DFT-PBEsol gives ordered GaSb₀.₂₅As₀.₇₅ [P4̄3m] (remark: doubtful) a Poisson's ratio (Hill) of 0.249.